{"compound": "ZnSe₂O₅", "space_group": "#60", "method": "r²SCAN+rVV10", "magnetic moment [μB per atom]": 0.00}